monoclinic PSe in P2_1/c, no. 14; r²SCAN+rVV10; V/N 26.4 Å³ per atom
orthorhombic Al11AgO17 in Ama2, no. 40; r2SCAN; number of 4d electrons per silver atom in filled states 10; occupied Ag 4d band centre relative to the VBM -1.05 eV; number of 3p electrons per aluminum atom in filled states 0.7; occupied Al 3p band centre relative to the VBM -4.33 eV; number of 2p electrons per oxygen atom in filled states 5.2; occupied O 2p band centre relative to the VBM -3.23 eV